Compound  Space group  Functional  Result
monoclinic Y2Rh2Ga  C2/c, monoclinic  r2SCAN meta-GGA  hyperbolic bandwidth 0.00 eV; average interband ε₂ between 800 and 2500 nm 41
orthorhombic Ca2Pd2Cd  Immm, orthorhombic  r2SCAN meta-GGA  unscreened Drude plasma frequency ħω_p 5.20 eV; lowest bare plasma energy over all polarisations 4.56 eV; −ε′/ε″ (633 nm) 0.39; solar-weighted absorptance of an optically thick sample 38 %; luminous transmittance of a 10 nm thick film 41 %; average interband ε₂ between 800 and 2500 nm 21
orthorhombic Na2ScCrF8  Cmmm, orthorhombic  r2SCAN+U  volume per atom 13.1 A^3/atom
LaPt2Cu  R-3m  r2SCAN meta-GGA  plasma frequency 4.76 eV; root-mean-square Fermi velocity 6.49 ×10⁵ m/s; ρ·λ 14.7 ×10⁻¹⁶ Ω m²; smallest principal plasma frequency 3.64 eV; largest principal value of ωp 5.23 eV; electrical resistivity times electron mean free path (ρ·λ) for transport along the best axis 12.4 ×10⁻¹⁶ Ω m²
trigonal MgPd6Cu2  P-3m1, trigonal  r2SCAN meta-GGA  volume per atom 14.3 A^3/atom
Y2Ag3GeTe6  C2/m  r2SCAN+rVV10  N(EF) with SOC 0.33 per eV per atom
orthorhombic La3CuZn2  Cmmm, orthorhombic  r2SCAN meta-GGA  lightness (L*) 82; a* value -3; CIELAB yellow-blue coordinate b* 0.00; chroma C* 3
hexagonal RhNb3Te6  P6_322, hexagonal  r2SCAN meta-GGA  E_form -0.49 eV atom⁻¹